We ran r²SCAN on MgZr2N3 in Immm and found that its ΔE<sub>f</sub> is -1.7 eV per atom. When CdSr<sub>2</sub>O<sub>3</sub> in P-3m1, No. 164 is calculated with r²SCAN, the ΔE<sub>f</sub> is -2.4 eV per atom. When SnGe<sub>2</sub>Te<sub>3</sub> in Cm, No. 8 is calculated with r²SCAN+rVV10, the ΔE<sub>f</sub> is -0.1 eV per atom. When Nb<sub>2</sub>BSe in P6<sub>3</sub>/mmc, No. 194 is calculated with r²SCAN, the ΔE<sub>f</sub> is -0.9 eV per atom. We ran HSE on Ti<sub>7</sub>GeO<sub>16</sub> in Pmmm, No. 47 and found that its ΔE<sub>f</sub> is -3.0 eV per atom. When WSeS in P-6m2, No. 187 is calculated with r²SCAN+rVV10, the ΔE<sub>f</sub> is -0.7 eV per atom. We ran rev-vdW-DF2 on Sn<sub>2</sub>Te<sub>3</sub> in R-3m, No. 166 and found that its ΔE<sub>f</sub> is -0.2 eV per atom. We ran r²SCAN+U on Ti<sub>5</sub>Mn<sub>6</sub>Ge<sub>7</sub>O<sub>30</sub> in P-1, No. 2 and found that its ΔE<sub>f</sub> is -2.4 eV per atom. We ran r²SCAN on NbZrGaO<sub>6</sub> in I-4, No. 82 and found that its ΔE<sub>f</sub> is -2.9 eV per atom. We ran r²SCAN+rVV10 on Zn<sub>5</sub>(CN<sub>2</sub>)<sub>4</sub>(OH)F in Imm2, No. 44 and found that its ΔE<sub>f</sub> is -0.5 eV per atom. When In<sub>3</sub>SbTe<sub>2</sub> in Immm, No. 71 is calculated with r²SCAN+rVV10, the ΔE<sub>f</sub> is -0.3 eV per atom. When BaTeF<sub>6</sub> in R-3, No. 148 is calculated with r²SCAN+rVV10, the ΔE<sub>f</sub> is -3.0 eV per atom. We ran GGA-PBEsol on Bi<sub>4</sub>Ba<sub>3</sub>O<sub>12</sub> in Im-3m, No. 229 and found that its ΔE<sub>f</sub> is -1.7 eV per atom. We ran r²SCAN on Ba2PtIrO6 in C2/m and found that its ΔE<sub>f</sub> is -1.7 eV per atom. We ran r²SCAN on TlAsS<sub>2</sub> in Cc, No. 9 and found that its ΔE<sub>f</sub> is -0.3 eV per atom. We ran r²SCAN+rVV10 on Y2TeSe in R-3m and found that its ΔE<sub>f</sub> is -1.8 eV per atom.